Computed values

DFT-r2SCAN gives an extra Ag atom in amorphous Zn2SiO4 (charge +1, mean over cells) (remark: a learned potential made the glass) a Bader charge of Ag at the migration saddle point of 0.65 e, a saddle-point net spin moment for migration of 0.0 μ_B, a shortest interatomic distance to Ag at the migration transition state of 2.33 Å and a strain energy of the glass at the transition state of migration of 1.46 eV.

DFT-r2SCAN predicts that interstitial silver (Ag_i) diffusion in Nb (Im-3m) has a Bader atomic charge of silver in the transition-state configuration of -1.19 e, a transition-state silver magnetic moment of 0 μ_B, a transition-state relaxation volume of 27.2 Å3 and a minimum Ag-Nb distance at the transition state of 2.45 Å.